Calculated properties

DFT-r2SCAN predicts that an In atom (neighbours O at 2.01, 2.07, 2.07, 2.24 and 2.44 Å; nearest metal Ga at 3.05 Å; 2.74 Å from the defect) at interstitial H (charge +1; as a hydroxyl; nearest metals Zn at 2.5 Å, Ga at 2.6 Å, In at 2.6 Å, In at 2.7 Å and In at 2.7 Å) in amorphous 2:3:1 indium-gallium-zinc oxide (remark: not checked against measurements; a learned potential made the glass; without the cell's charged background, about 0.2 eV higher per unit of positive charge; with the core hole its sign may differ) has an initial-state In 1s core-level shift (CLS) from the mean In binding energy in the defect-free film of 0.18 eV and a defect-induced initial-state shift in the In 1s binding energy of the same atom of 0.45 eV.
r²SCAN+rVV10 gives a free-standing (101) slab of tetragonal (P42/nmc) ZrO2 with 6 cation layers (indexed on a 3.6 × 3.6 × 5.2 Å cell, with 2 H2O taken up on each face per 45 Å² cell) (remark: not checked against measurements; sensitive to the arrangement of H) a magnitude of the vacuum potential step across the slab of 0.00 eV and an ionization energy shift with respect to the bare film (referenced to the bulk band edge, average of both faces) of -0.59 eV.
rev-vdW-DF2 gives P_Cl in free-standing monolayer BiOCl (remark: the same atoms are lower as another defect; one charge is never the lowest in HSE06 (negative U); such values missed their lab check) an acceptor ionization energy (0/-1) of 1.68 eV, a trap depth Ec − Et (0/-1) of 1.07 eV and a vacuum-aligned ε(0/-1) of -5.98 eV.
r²SCAN-D4/SMD//B3LYP-D4 gives the Hf–O bond-breaking step in the wet etching of HfO2 (modeled by the Hf(OH)3-OHf(OH)3 cluster) by aqueous HO2⁻ with retention of the etchant's O–O bond (3 further explicit waters, etchant at 1 mol/L, a path on which the metal first binds the new group) (remark: this method missed its lab check; the change with temperature is unreliable; the metal has fewer neighbors than in many solids, so may react far more easily than its film; the metal may hold too few waters; ωB97M-V's barriers on metals are below measured ones; forms with a further bridge, which can be much lower, were left out) a log10 k (Eyring, per bond, k in s⁻¹, 80 °C, 1 M etchant) of 6.8.
DD-r²SCAN gives Hf on In's site next to a vacancy of Ga in InGaZnO4 in P2/m (with its cations ordered, on the In site with 6 O neighbours at a mean 2.19 Å, net spin 1 μB at charge +1 and 2 μB at charge 0, in a metastable form at charge +1) (remark: may be a broken-symmetry spin state; one charge is never the lowest (negative U); such values missed their lab check) an emission FWHM at 0 K for electron capture in charge state +1 of 0.50 eV.
ωB97X-D3(BJ) predicts that the reaction of RhF6 with CH3SH to form Rh(CH3S)F5 and HF in the gas phase has a transition-state entropy at 298 K and 1 bar (relative to the separated reactants, quartet path, step 2 of 2) of -126.5 J/(mol K) and a zero-point contribution to the transition-state enthalpy (relative to the separated reactants, quartet path, step 2 of 2) of 0.9 kJ/mol.
DFT-HSE06 predicts that the boron-boron pair (BSi–BSi) in sinoite (N2OSi2) (charge -1, spin 1/2, about C1 symmetry, nucleus: O with 1 B at 1.47 Å and 1 Si at 1.61 Å, 2.51 Å from the atom with the most spin) has a smallest-magnitude principal value of the ¹⁷O hyperfine tensor of -0.27 MHz, a principal component of A(¹⁷O) with the second-largest magnitude of -0.57 MHz, a principal component of A(¹⁷O) with the largest absolute value of -14.6 MHz and an A_iso^core(¹⁷O) of 3.66 MHz.
harmonic transition-state theory on r²SCAN+rVV10//rev-vdW-DF2 gives bond cleavage in HCOOH* yielding COOH* and H* on the (10-15) facet of Ru after preadsorption of 1.8 C5H4Et per nm² (1.69 nm² cell) (remark: the same calculation in rev-vdW-DF2 missed its lab check on clean surfaces' barriers; the saddle is mainly another motion than the bond's breaking) a log₁₀(k_−1/s⁻¹), reverse step, per site with θ = 1 for each reacting adsorbate, T = 300 °C of 4.2.
DFT-r2SCAN predicts that Zr at the coincidence interface of Cu(001) with TiN(001) (substituting on the most compressed Cu site, one solute atom per 0.83 nm², matched at 13:9 surface cells, rotated by 33.7°, TiN strained by 1.5% and 1.5%) (remark: not checked against measurements; an idealized interface, with no sites tried inside the TiN) has an impurity segregation energy with respect to the substitutional position in bulk Cu (negative = attractive) of -0.71 eV.
rev-vdW-DF2 gives Ta(CH3)(NH)/ε-TaN(10-11) (N-terminated surface) a shortest adsorbate-to-substrate Ta–N bond distance of 2.06 Å, a shortest Ta_ads–Ta_surf distance of 2.79 Å, a shortest adsorbate-to-substrate N–Ta bond distance of 2.15 Å, a Ta-C bond length of the adsorbed species of 2.17 Å, a d_max(C-H) within the adsorbate of 1.11 Å and a Ta-N bond length of the adsorbed species of 2.02 Å.
r²SCAN molecular dynamics predicts that one impact of a neutral 15 eV Ar atom on O-covered W(110) (14.2 O nm⁻², added to the bare surface) (incident along the normal, aimed at a point 0.1 Å from the middle of the widest gap between the top atoms, on a line that passes 1.47 Å from O 1.2 Å above the top and 1.59 Å from O 1.2 Å above the top, slab at 0 K) (remark: not checked against measurements; one trajectory, not a mean) has a KE of reflected Ar of 6.31 eV, a ratio of outgoing to incoming kinetic energy for scattered argon of 42.1 %, an angle of reflection θr of Ar relative to the normal of 14 degrees and a total scattering angle of reflected Ar with respect to the incident beam direction of 166 degrees.
rev-vdW-DF2//r²SCAN+rVV10 predicts that initially bare tetragonal SrTiO3(001), SrO-ended, after replacing 7.4 O per nm² by S (1.21 nm² cell) (remark: a rebuilt layer, which a real surface needn't reach) has a change in the vacuum level from the unmodified surface, with potentials aligned deep in the slab of 2.70 eV.
r²SCAN+rVV10 gives the reaction Zn-O-H* + SiH3(NiPr2) → Zn-O-SiH3* + HNiPr2 (next cycle's ligand exchange; following O-H* + ZnMe2 → O-ZnMe* + CH4 and then O-ZnMe* + H2O → O-Zn(OH)* + CH4; the grafted Zn is bonded to one O and one OH of the surface) on (101)-oriented alpha-cristobalite SiO2 with a silanol number of 4.9 OH/nm2 (all single silanols) (1.63 nm² cell) (remark: this method missed its lab check on barriers; a barrierless path may exist; a lower path may exist; the reference surface relaxed to a lower form) a transition-state energy above the adsorbed reactants of 0.50 eV, an ETS relative to the separated reactants of -0.30 eV, a reverse barrier height measured from the adsorbed product state of 0.78 eV and an effective activation barrier E_eff (maximum height of any state above any preceding state, desorption included) of 0.51 eV.
r²SCAN+rVV10 gives an O atom (bonded to H and C, and to Hf of the surface; donating an H bond to O) of intact adsorbed EtCOOH on pristine (-111) facet of m-HfO2 (coverage 0.76 per nm²) (remark: at best metastable, as a reacted form is lower; a bond of the surface opens) a d(O–H) of 0.99 Å, a d(O–C) of 1.50 Å, a distance from adsorbate O to the bonded surface Hf atom of 2.21 Å, a H···A contact length of the donated hydrogen bond (A = O) of 1.83 Å and a vertical position with respect to the top non-H surface atom prior to adsorption of 0.7 Å.
PBEsol on HSE06 geometries predicts that a chromium-for-tin substitution (CrSn) in cassiterite (O2Sn) (charge +2, spin 1, about C2v symmetry, nucleus: Sn with 6 O at 2.02 to 2.21 Å, 4.08 Å from the atom with the most spin, mean of 2 alike) has a spin-up minus spin-down electron count in the atom's Voronoi cell of -0.006 electrons.
RPBE//r²SCAN+rVV10 predicts that the reaction SnH4(g) + H* → SnH3* + H2(g) (exchange with a surface group; the two bonds swap partners) at a surface Sn atom next to Ge on hydrogen-covered germanium (001) 2×1 surface (2.56 nm² cell) (remark: not checked against measurements) has a pre-reaction adsorption energy, negative when bound of 0.19 eV, an energy of reaction between isolated reactants and isolated products of -0.63 eV, an energy of reaction from isolated reactants to adsorbed products, before any product desorbs of -0.59 eV and an energy cost of desorbing the gaseous product from the surface of -0.04 eV.
HSE06 on r²SCAN+rVV10 geometries predicts that non-polar orthorhombic (Pbcn) HfO2 with Sc on 6.25% of the cation sites and P on 6.25% of the cation sites (stress-free, one quasi-random Hf28Sc2P2O64 cell) (remark: not checked against measurements) has a calculated bandgap energy (counting any defect levels) of 5.79 eV.
HSE06-D3(BJ)//r²SCAN+rVV10 predicts that the reaction GeCl4(g) + H* → GeCl3* + HCl(g) (exchange with a surface group; the two bonds swap partners) at a surface Ge atom next to Si on H-covered Si(001)-2×1 (2.36 nm² cell) (remark: its k-points omit Γ, so the gap may be too wide) has a calculated thin-slab band gap including surface states before the reaction of 2.42 eV, an E_HOMO (slab, vs. vacuum, before reaction) of -5.61 eV, a slab ε_LUMO referenced to the vacuum level (before reaction) of -3.20 eV, a calculated post-reaction bandgap of the thin slab with surface states included and any volatile product desorbed of 2.41 eV, a highest occupied level of the slab relative to the vacuum level after the reaction and removal of any gaseous product of -5.95 eV and a slab LUMO energy relative to vacuum after the reaction step (any gaseous product removed) of -3.55 eV.
LC-ωPBE-D3(BJ)/SMD//B3LYP-D4 with no outer waters and a literature proton hydration energy gives the aqueous equilibrium [Au(NO3)(H2O)3]²⁺ ⇌ [Au(NO3)(OH)(H2O)2]⁺ + H⁺ (ligand, in any protonation state: nitrate) (remark: the same calculation in ωB97M-V/SMD missed its lab check; the method's mean absolute error on like measurements is 4.1 log units) an ionisation constant pKa at 25 °C of -13.6.
DFT-r2SCAN predicts that N diffusion along the Σ9 (114)[1-10] STGB in bcc Ta (remark: this method missed its lab check) has an activation energy Q for diffusion parallel to [1-10], incl. any defect formation of 2.01 eV, an activation energy Q for diffusion parallel to [22-1], incl. any defect formation of 2.01 eV, an activation energy difference relative to bulk diffusion, along the easiest direction of 0.46 eV and a ΔQ + E_seg for the direction of lowest activation energy, with ΔQ = Qgb − Q_bulk of -0.03 eV.
DFT-r2SCAN gives Se-substituted SiGe (F-43m, 1.56% Se occupancy on the Ge site, 3.7×10²⁰ cm⁻³) (ordered alloy, periodic array of neutral dopants, at the undoped r2SCAN lattice, site symmetry -43m) (remark: not checked against measurements) an avg. NN bond length at the Se atom of 2.557 Å, a Se displacement from the substitutional site of 0.00 Å and an average first-nearest-neighbor (1NN) distance at the host site prior to substitution of 2.402 Å.
DFT-r2SCAN gives a near-interface V_Ga at HfO2/GaN(0001) (6.1 Å into the GaN from interface 1, the Ga face, (0001), of GaN against HfO2, at a site bonded to 4 N, Fermi level at the VBM of GaN, against α-Ga) (remark: one site in one model; not converged with the cell's size; an unsure charge correction; not checked against measurements) a defect formation energy in charge state -2 of 9.51 eV and a defect formation energy in charge state -3 of 10.68 eV.
HISS gives an interstitial O defect in the near-interface region of model 3 of the SiO2/Si(001) stack (2.4 Å into the amorphous SiO2 from interface 1, bonded to 2 Si at charge 0, bonded to 2 Si at charge -2) (remark: one site in one model; the defect moves or rebonds away from this site; its depth differs with its charge; the same calculation in HSE06 missed its lab check) a (0/-1) charge transition level above the Si VBM of 0.59 eV.
RPBE on rescaled rev-vdW-DF2 geometries gives one scandium atom incorporated on the silicon sublattice in the outermost plane of the silicon-terminated (111) face of NiSi2 (remark: the same calculation in rev-vdW-DF2 missed its lab check on pure metals) a ΔE_sub (Sc from Sc(s), Si to Si(s)) of -0.75 eV and an energy of the impurity at this site relative to the same kind of site 4.6 Å deep (negative means more stable here) of -0.25 eV.
PBEsol on HSE06 geometries predicts that the hydrogen-titanium pair (H(i)–Ti(Mg)) in rocksalt MgO (charge 0, spin 1/2, about Cs symmetry, nucleus: O with 5 Mg at 2.11 to 2.12 Å and 1 Ti at 2.18 Å, 2.18 Å from the atom with the most spin) has an isotropic part of the ¹⁷O hyperfine tensor of 2.32 MHz, an anisotropic part b of the ¹⁷O hyperfine interaction (A∥ = a_iso + 2b) of -2.62 MHz, an eQV_zz/h at the ¹⁷O nucleus of -0.72 MHz and a spin-up minus spin-down electron count in the atom's Voronoi cell of 0.023 electrons.
r²SCAN+rVV10 gives wurtzite BeO with 25% Zn on the cation sublattice (stress-free, one quasi-random Be36Zn12O48 cell, uniform polarization reversal through the layered hexagonal structure) a saddle-point volume per cation site of 17.57 Å³, a transition-state c/a ratio of 1.766 and a calculated bandgap energy (at the transition state) of 3.96 eV.
DFT-r2SCAN gives an O atom (bonded to 1 In and 3 Ga; 3.08 Å from the defect) at interstitial H (charge +1; as a hydroxyl; nearest metals Ga at 2.5 Å, In at 2.6 Å, Ga at 2.6 Å, Ga at 2.7 Å and In at 2.8 Å) in In-Ga-O in the amorphous phase (In:Ga at. ratio 1:5) (remark: not checked against measurements; a learned potential made the glass; without the cell's charged background, about 0.2 eV higher per unit of positive charge; with the core hole its sign may differ) an initial-state O 1s core-level shift (CLS) from the mean O binding energy in the defect-free film of 0.91 eV and a defect-induced initial-state shift in the O 1s binding energy of the same atom of 0.32 eV.
ωB97X-D3(BJ) gives an intermediate of the gas-phase abstraction IrF6 + GeH3 → IrF5 + GeH3F (triplet, with both the old and the new bonds, off the path) a r(Ir–F) of the scissile bond of 2.06 Å, a Mayer bond index of the Ir-F bond that the reaction cleaves of 0.35, a separation of the germanium and fluorine atoms between which the reaction forms a bond of 1.86 Å and a Mayer bond order of the new Ge–F bond made by the reaction of 0.59.
DFT-PBEsol predicts that the band of the antisymmetric deformation of CH3 bonded to O (4 modes per cell) at the reacting site after the step N-H* + Si(nPr)(OMe)3 → N-Si(nPr)(OMe)2* + MeOH on β-Si3N4(0001) with 6.0 NH2/nm² and 6.0 NH/nm² (1.5 nm² cell) (remark: such values missed their lab check in r2SCAN+rVV10; the product may have lower forms) has an intensity-weighted average harmonic wavenumber of 1422 1/cm.
DD-r²SCAN gives a hydrogen interstitial defect (H(i)) in h-BN in P63/mmc (net spin 1 μB at charge 0 and 0 μB at charge -1) (remark: one charge is never the lowest (negative U); such values missed their lab check) an emission FWHM at 0 K for electron capture in charge state 0 of 0.75 eV and an emission bandwidth at 0 K for hole capture by a center of charge -1 of 0.56 eV.
ωB97M-V//r²SCAN+rVV10 gives the ligand transfer F* + Hacac → acac* + HF, which hands acac to a top In atom (originally bonded to 3 O and 3 F) on fluorinated bixbyite In2O3(111), with 3.4 F per nm² (1.78 nm² cell) (remark: r2SCAN+rVV10 missed its lab check on barriers; a barrierless path may exist; a higher saddle may lie on the way; a more strongly bound state lies off this path; no saddle was found; the barrier may be largely the molecule's release from another site; the ligand ends on another atom; the reagent may bind far more strongly at the surface's O) a max_(i<j) (Ej − Ei) along the reaction path, including desorption of 0.63 eV.
B3LYP-D4/C-PCM predicts that the intermediate in the aqueous cleavage of the Si-H bond of SiH2(NH2)-H (a cluster model of hydrogen-rich nitride or polysilazane) by water (3 further explicit waters, in pure water, associative path; at this point: adduct) has a Si–H distance to the leaving group of 1.481 Å, a new-bond length d(Si–O) of 1.775 Å and an angle subtended at the central atom by the added group and the leaving group of 92 degrees.